Simulation summary

PdCoNiAuIn6 in Pm was studied in PBEsol+DMFT, where its maximum PM-phase persistent d-shell moment equals 0.275 μ_B, its maximum instantaneous local moment of a d shell equals 1.442 μ_B and its mass enhancement m*/m equals 1.327.